Computed values

At the PBEsol level, orthorhombic ZnSiO₃ (zinc metasilicate) [Ibam] (+3% biaxial strain in the (001) plane, other dimensions held) (remark: doubtful) shows a strain energy per atom of 17.53 meV atom⁻¹. According to PBEsol, a nanosheet of SeMoO₆ (on the lattice of WMoO6) has an average nearest-neighbor distance of 1.744 Å, a geometric thickness (center to center of the outermost atoms) of 6.418 Å and an avg. NN distance at the Se site (5 neighbors) of 1.920 Å.